DFT results

dimerized Ge(100) (2×1) with one Ge-H bond on every dimer atom vs. a-SiO<sub>2</sub> with [OH] = 4.1 nm⁻², initial uptake of SiCl4 with no inhibitor, precursor partial pressure 10 Pa by transition-state theory on HSE06-D3(BJ)//r2SCAN+rVV10 (no better than guessing on published processes) (remark: r2SCAN+rVV10 missed its lab check on sticking probabilities; first steps on ideal surfaces, not a film's selectivity; one patch of a glass that a learned potential made; the limits are for a further step that takes 1 s or no time; the reference surface relaxed to a lower form; the slab has a lower form; this approach missed its lab check on selectivity) -> log10 relative uptake rate (H-terminated Ge vs. SiO<sub>2</sub>, 400 °C, lower limit) -4.9, log10 relative uptake rate (H-terminated Ge vs. SiO<sub>2</sub>, 500 °C, lower limit) -4.1, log10 relative uptake rate (H-terminated Ge vs. SiO<sub>2</sub>, 600 °C, lower limit) -3.5, upper bound on log10 of the ratio of the uptake rate on H-terminated Ge to that on SiO<sub>2</sub> at 400 °C -2.6, upper bound on log10 of the ratio of the uptake rate on H-terminated Ge to that on SiO<sub>2</sub> at 500 °C -2.1, upper bound on log10 of the ratio of the uptake rate on H-terminated Ge to that on SiO<sub>2</sub> at 600 °C -1.7